Computed values

Mg<sub>3</sub>BiPAs<sub>2</sub> [P-6m2, no. 187], under an applied pressure of 2 GPa | PET-OMAD-S+D3(BJ) (machine-learned potential) | atomic volume: 27 Å³/atom